Within LAK, ordered Cd$_{0.5}$Hg$_{0.5}$Sn$_{0.5}$Ge$_{0.5}$As$_{2}$ [I-4, no. 82] (remark: doubtful: it includes the strain energy of another functional's geometry) is found to have a mixing enthalpy with respect to I-42m Cd$_{2}$SnGeAs$_{4}$ and I-42m Hg$_{2}$SnGeAs$_{4}$ of 1.050 meV/atom.